Calculated properties

| Formula | Symmetry | System | Theory | DOS within ~0.4 eV of E_F [states/eV per atom] | Spin polarization P close to the Fermi level [%] | Total spin moment per cell [Bohr magnetons] | Maximum local spin moment [Bohr magnetons] |
|---|---|---|---|---|---|---|---|
| Y₃Co₃In | Cmcm | neutral Y antisite on the Co site (next to 1 Co), 42-atom cell | r²SCAN | 0.786 | -23.92 | 13.52 | 1.647 |